Calculated properties

crystal; space group; functional; theoretical lowest direct bandgap [eV]
CaTl2I4; C2/m, monoclinic; GW (G₀W₀@r2SCAN); 4.693